Computed values

Within HSE06, Ni2Rh2Zn (C2/m) is found to have a computed VBM–CBM gap of 0.0 eV.